SrCO3 in R3m, rhombohedral / r2SCAN / mean electron mass: 0.88 m_e